Q: What does DFT (LDA) give for Zr4Se3S5 (Cm, monoclinic) (remark: doubtful: the gap is so narrow that the bands may be inverted)?
A: The mean electron mass is 0.48 m_e.

Q: What does DFT-PBE give for PbZn2Ge2 (I4/mmm, tetragonal)?
A: The calculated band gap is 0.00 eV.

Q: What does DFT-PBEsol give for MgSn2TeO6 (Fm-3m)?
A: The volume is 12.4 Å³/atom.

Q: What does PET-MAD-S 1.6 (machine-learned potential) give for YPd2Sb2 (P4/nmm, tetragonal)?
A: The energy of formation is -0.77 eV/atom.

Task: estimate the DFT-PBE result for PdLi3 (Pm-3m, cubic).
Answer: lowest optical phonon at the zone centre (negative if imaginary) 201.2 cm⁻¹

Q: What does GW (G₀W₀@PBE) give for cubic boron phosphide?
A: The calculated band gap is 1.95 eV.
Measurements on it find a band gap of 2.0 eV (adamantine, 300 K).

Task: estimate the PET-MAD-S 1.6+D3(BJ) (machine-learned potential) result for 21R-silicon carbide (+4.5% shear, axes [11-20] and [1-100]).
Answer: energy relative to the unstrained cell 11.06 meV/atom and shear stress 7.849 GPa

Q: What does SCAN give for Ge2ZrTiO6 (P4mm)?
A: The mean electron mass is 0.43 m_e.

Task: estimate the HSE06@PBE result for yttrium oxide (Y2O3) (P6/mmm, hexagonal) (initial symmetry P-62m).
Answer: calculated band gap 3.60 eV
When Y2O3 (Ia-3) is measured, the band gap is 5.5 eV.

Task: estimate the rev-vdW-DF2 result for CdSnO2 (P4mm, tetragonal) (in the MgSnO2 lattice).
Answer: hole mass (harmonic mean over directions) 1.374 m_e

Task: estimate the DFT (LDA) result for iron (Fe) (Im-3m, cubic).
Answer: net moment 2.04 μB/atom
Experimentally, it has a saturation moment per atom of 2.2 μB (bcc, 0 K).

Task: estimate the PBEsol+D3(BJ) result for Bi3Sb (R3m, rhombohedral) (biaxially strained by +1% in the (0001) plane) (remark: without LO-TO splitting).
Answer: top optical phonon 130 cm-1

Q: What does DFT-PBE give for SnSiO4 (C2, monoclinic)?
A: The lattice constant a is 13.29 Å, the lattice constant b is 5.080 Å, the lattice constant c is 9.241 Å, the density is 2.998 g/cm³, the mean distance to the nearest neighbour is 1.741 Å and the β of the conventional cell is 131.5 °.

Q: What does DFT-PBEsol give for GaAl2BP4 (Cm, monoclinic)?
A: The density is 2.987 g/cm³, the mean distance to the nearest neighbour is 2.175 Å, the lattice constant a is 13.67 Å, the lattice constant b is 3.667 Å, the lattice constant c is 6.426 Å and the β of the conventional cell is 116.9 °.

Q: What does PET-OMat-S (machine-learned potential) give for Al3InP4 (Amm2, orthorhombic)?
A: The volume is 22.1 Å³/atom.

Q: What does PET-OMAD-S+D3(BJ) (machine-learned potential) give for In3GaSe4 (P3m1)?
A: The volume is 26.1 Å³/atom.